{"compound": "alpha-LiFeO2-type lithium indate", "system": "(100) facet, 8.7 Å film", "method": "DFT-PBEsol", "⟨d_NN⟩ [angstrom]": 2.131, "slab thickness between the outermost nuclei [angstrom]": 6.705, "shortest interatomic distance [angstrom]": 2.103}
{"compound": "Fe3Co2Pd", "space_group": "Cmmm", "system": "(100) facet, 4.0 Å film", "method": "DFT-PBE", "⟨d_NN⟩ [angstrom]": 2.443, "slab thickness between the outermost nuclei [angstrom]": 2.434, "shortest interatomic distance [angstrom]": 2.397}
{"compound": "BiSbSeTe2", "space_group": "P2/m", "system": "sheet, 2 layers", "method": "r2SCAN+D3(BJ)", "⟨d_NN⟩ [angstrom]": 2.997, "distance between the outermost atomic planes [angstrom]": 17.41, "average layer-to-layer distance [angstrom]": 10.23}
{"compound": "MgAlB4", "space_group": "Immm", "system": "(100) surface, 4.6 Å film", "method": "DFT (r2SCAN)", "⟨d_NN⟩ [angstrom]": 1.908, "slab thickness between the outermost nuclei [angstrom]": 3.604, "shortest interatomic distance [angstrom]": 1.631}